Simulation summary

Crystal; Symmetry; Case; Functional; Remark; ¹⁷O A_iso [MHz]; Anisotropic part b of the ¹⁷O hyperfine interaction (A∥ = a_iso + 2b) [MHz]
HfO2; Pca21; Sc on Hf's site next to Zr on Hf's site, charge 0, spin 1/2, about C1 symmetry, nucleus: O with 1 Sc at 2.16 Å and 2 Hf at 2.24 to 2.25 Å, with the most spin; r²SCAN on HSE06 geometries; "the electron may be partly the host's own; in a test radical the isotropic part was over 25% off the all-electron value"; -88.1; -109